Computed values

Compound, Case, Theory, Remark, Result
Langmuir–Hinshelwood reaction of Ta(CH3)3Cl2* with H* yielding Ta(CH3)3Cl* and HCl* on N-terminated epsilon-TaN(10-11), -, optB88-vdW//rev-vdW-DF2, "the same calculation in rev-vdW-DF2 missed its lab check; a much lower path may exist; only an estimate, as no saddle converged; a reactant or product has no intact minimum", activation energy relative to the separately adsorbed reactants 2.74 eV
bare wurtzite ZnO(10-10), "etch step (*Br)2(*O)2(*OH)Zn → the surface without it + ZnBr2(g) (ZnBr2 leaving; once the site has reacted with 2 HBr), 1.34 nm² cell", r2SCAN+rVV10, it's only for a move to another site; the saddle may be that of another motion, "Zn–O separation at the saddle point (shortest of 3 bonds broken in the reaction) 1.99 Å; length of the longest of 3 scissile Zn-O bonds in the transition-state geometry 4.48 Å; r‡(Br-Zn), shorter of two cleaved bonds 2.51 Å; Br-Zn distance at the transition state, a bond that the reaction breaks, longer of two 4.33 Å; lower bound on ν‡, the imaginary frequency at the saddle point 54 1/cm"